the (11-20) C4 Hf1 Mo1 Zr2 surface (R3m) (6.5 Å thin film) was studied in r2SCAN+SOC, where its work function φ equals 3.24 eV.
Within r²SCAN, the (001) Co4 Cr1 surface (I4/m) (6.9 Å thin film) (remark: doubtful: the cells may be in different spin or electronic states, so their differences needn't come from the stated change) is found to have a work function φ of 4.23 eV.
the (11-20) Co3 Cu1 Ru1 surface (R3m) (5.1 Å thin film) was studied in r²SCAN, where its work function φ equals 4.42 eV.
Within SOGGA, the (100) In1 Pd2 U2 surface (P4/mbm) (7.5 Å thin film) is found to have a work function φ of 3.65 eV.
Within GGA-PBEsol, the (010) Ge1 Ni2 V1 surface (P21/m) (3.8 Å thin film) is found to have a work function φ of 4.66 eV.
The (010) surface of CrRu5 (Cm) (6.7 Å film) was studied in GGA-PBEsol (remark: doubtful), where its work function φ equals 4.48 eV.
Within HSE06, the (100) Ca1 Ga2 Pd1 Pt1 surface (P4/nmm) (8.2 Å thin film) is found to have a work function φ of 3.66 eV.
the (110) Ag1 Mg1 Pd1 Y1 surface (F-43m) (16.8 Å thin film) was studied in HSE06, where its work function φ equals 3.31 eV.
the (010) Rh2 Sc7 Se2 surface (Imm2) (7.0 Å thin film) was studied in vdW-DF3-opt2, where its work function φ equals 4.11 eV.
the (110) Ag8 Mg1 Sn2 surface (C2/m) (11.8 Å thin film) was studied in GGA-PBEsol, where its work function φ equals 4.29 eV.
Within vdW-DF3-opt2, the (110) Ag1 Y4 Zn1 surface (P4/mmm) (12.5 Å thin film) is found to have a work function φ of 3.35 eV.
Within GGA-PBEsol, the (010) surface of Ag2H2F5 (Immm) (7.2 Å film) is found to have a work function φ of 7.02 eV.
Within r2SCAN+D3(BJ), the (10-10) Al7 Zn2 surface (P-31m) (4.2 Å thin film) is found to have a work function φ of 4.37 eV.
The (010) surface of CoSi (P21/c) (8.7 Å film) was studied in HSE06, where its work function φ equals 4.44 eV. Experiment gives CoSi (P213) a work function of 4.87 eV (polycrystal).
Within HSE06, a (10-10) thin film of Gd1 La2 O3 (roughly 9 angstroms thick, using the ordered phase's crystallographic axes) is found to have a work function φ of 3.12 eV.
Within GGA-PBEsol, the (010) surface of Ce2Ni2Sn (Immm) (11.5 Å film) is found to have a work function φ of 4.01 eV.